Calculated properties

compound; system; method; remark; result
defect complex of an oxygen vacancy and an added nitrogen atom near the a-Al2O3/a-InGaZn4O7 heterointerface; z = 6.4 Å into amorphous InGaZn4O7, with z = 0 at interface 1; DFT-r2SCAN; "one site in one model; shallow levels aren't counted; the passivant doesn't stay bonded at the defect; a nearby site is lower; a lower state of another sort isn't counted; includes a wider rearrangement of the stack; a more oxidized form may be more stable"; stable charge state q at EF = EV (amorphous InGaZn4O7) 5 e
Ga_Hf defect near the interface between amorphous HfO2 and the amorphous InGaZn4O7 beneath it; interface 2, depth 2.1 Å into a-HfO2, 8 oxygen neighbors; HISS; "one site in one model; shallow levels aren't counted"; "stable charge state q at EF = EV (amorphous InGaZn4O7) 2 e; q at EF = E_CBM of amorphous InGaZn4O7 -1 e"